First-principles data

crystal; space group; theory; lattice constant a [Å]; lattice constant c [Å]; density [g/cm³]; mean distance to the nearest neighbour [Å]; mean distance from Na to its 6 nearest neighbours [Å]
NaScS₂; P3m1; r2SCAN; 3.750; 13.31; 2.705; 2.663; 2.874